Task: estimate the r²SCAN result for an ultrathin sheet of TlOCl (thallium oxychloride).
Answer: ionization potential 7.84 eV

Q: What does LDA give for PbSn₄S₅(100) surface (space group I4) (thickness t = 9.1 Å)?
A: The ionization potential is 4.87 eV.

Task: estimate the GGA-PBEsol result for the (10-10) surface of SrTe (strontium telluride) (space group P6₃/mmc) (thickness t = 15.9 Å).
Answer: ionization potential 5.12 eV

Q: What does HSE give for Ga₂AsBi(110) surface (space group I-42d) (thickness t = 19.1 Å)?
A: The ionization potential is 4.67 eV.

Q: What does HISS give for an ultrathin sheet of PdSeO₃ (palladium selenite) (space group C2/m) (1 monolayer)?
A: The ionization potential is 6.71 eV.

Q: What does AM05 give for the (001) surface of GeTe₂ (germanium ditelluride) (space group C2/c) (thickness t = 14.4 Å)?
A: The ionization potential is 5.23 eV.

Q: What does EV93 give for BaZnSe₂(101) surface (space group P4₂/m) (thickness t = 4.3 Å)?
A: The ionization potential is 4.77 eV.

Task: estimate the rev-vdW-DF2 result for an ultrathin sheet of α-tin monoxide (space group P4/nmm) (1 monolayer).
Answer: ionization potential 5.60 eV
Experimentally, SnO (P4/nmm) has an ionisation energy of 4.65 eV (film, p-type, measured in air, photoelectron spectroscopy in air).

Q: What does GGA-PBEsol give for the (11-20) surface of Tl₂GeF₆ (thallium hexafluorogermanate) (space group P-3m1) (thickness t = 5.8 Å)?
A: The ionization potential is 7.55 eV.

Task: estimate the r²SCAN+D4 result for the (001) surface of CsI₂Br (cesium bromodiiodide) (space group Pnma) (thickness t = 14.5 Å).
Answer: ionization potential 6.27 eV

Q: What does HSE give for the (10-11) surface of BaMg2P2O8 (space group P-3) (12.0 Å film)?
A: The ionization potential is 7.42 eV.

Task: estimate the GGA-PBEsol result for Al₂GeTe(110) surface (space group I-42d) (thickness t = 19.0 Å).
Answer: ionization potential 4.82 eV

Q: What does r²SCAN+D3(BJ) give for an ultrathin sheet of H₃OBr (space group R3m) (1 monolayer) (remark: doubtful)?
A: The ionization potential is 8.07 eV.

Q: What does r²SCAN+D3(BJ) give for the (010) surface of RbHS (rubidium hydrosulfide) (space group P2₁/m) (thickness t = 20.2 Å)?
A: The ionization potential is 4.86 eV.

Q: What does HSE give for NaBi₃O₄Br₂(110) surface (space group Amm2) (thickness t = 5.9 Å)?
A: The ionization potential is 5.54 eV.

Q: What does GGA-PBEsol give for SrBiO₃(11-20) surface (space group R-3) (thickness t = 6.1 Å)?
A: The ionization potential is 5.28 eV.